First-principles data

| Compound | Symmetry | Method | Calculated minimum direct band gap [eV] |
|---|---|---|---|
| ordered Rb<sub>3</sub>OCl<sub>0.5</sub>I<sub>0.5</sub> | #123 | HSE06@PBE | 1.889 |